Simulation summary

| formula | symmetry | method | energy of mixing from MgCdTe2 and MgCdS2 in the Pm structure [meV/atom] |
|---|---|---|---|
| MgCdTeS | Pm | PET-MAD-S 1.6 (machine-learned potential) | 15.49 |